{"formula": "CaAg2Se2", "sg": "P-3m1", "case": "on the lattice of SrAg2Se2", "xc": "r2SCAN meta-GGA", "softest optical mode frequency at q = 0 (negative if unstable) [cm^-1]": 50.92}
{"formula": "Al2GeS", "sg": "I-42d", "case": "-1.5% biaxial strain in the (110) plane", "xc": "HSE06 hybrid DFT", "calculated energy gap [eV]": 1.7}
{"formula": "SrBi2Ga2O7", "sg": "R32", "case": "on the lattice of SrBi2Al2O7", "xc": "HSE06+BSE", "EB of the lowest-lying direct exciton [eV]": 0.667, "energy of the first bright exciton [eV]": 3.713, "refractive index at 589 nm including excitonic effects": 2.143}
{"formula": "thallium hexafluorophosphate", "sg": "R-3m", "case": "+1.6% biaxial strain in the (0001) plane", "xc": "WC", "calculated energy gap [eV]": 6.2}